First-principles data

| Formula | Space group | Method | Result |
|---|---|---|---|
| cubic Ge3As4 | P-43m | hybrid DFT (HSE06) | calculated minimum direct band gap 0.72 eV; calculated band gap in the presence of spin-orbit coupling 0.62 eV |
| orthorhombic Cs3Na2SnP3 | Cmce | r2SCAN+rVV10 | calculated E_gap 1.5 eV |